Calculations on LuTaSe4 [P2/c, #13] (at p = 0.5 GPa) with HSE06 hybrid DFT yield a V/N of 24.3 Å^3/atom.